Cu$_2$O grown at 630 °C (anion share 1) with Li at a doping level of 10^17 cm⁻³; VASP (PBEsol with hybrid band edges); log₁₀ of the charge carried by compensating defects in e per cm³: 18.3; dopant supersaturation: -0.601 eV
Ag1 Cd1 In1 S3 (space group P1, no. 1); r2SCAN meta-GGA; lowest antisite pair formation energy: 0.10 eV
ordered Sr$_{0.5}$Ca$_{0.5}$Be$_2$As$_2$ (space group P4/mmm, no. 123); r²SCAN+rVV10; net spin moment: 0.0 μ_B/atom
F–Si(NH)–NH–Si(O)–CN dimers; VASP (PBE, initial state); shift of the nitrogen 1s core level: -0.39 eV; Si(2p) core-electron binding energy shift at the right atom: 0.82 eV